Simulation summary

Crystal & Space group & Method & Barium 5p occupation number per atom & Ba 5p-band center vs. VBM (occupied states) [eV] & Oxygen 2p occupation number per atom & O 2p-band center vs. VBM (occupied states) [eV] \\
\hline
BaSrO2 & R-3m & DFT (r2SCAN) & 5.9 & -10.71 & 5.4 & -0.69 \\